Calculations on the second transition state in the aqueous cleavage of the Si-H bond of Si(SiH3)3-H (a cluster model of silicon) by OH⁻ (2 further explicit waters, etchant at 1 mol/L, associative path; at this point: Si-H breaks) with ωB97M-V/SMD//B3LYP-D4 yield a Si–H(leaving group) Wiberg bond index of 0.14, a q$_{IAO}$(central Si) of 0.53 e and a leaving-hydrogen IAO charge of -0.43 e.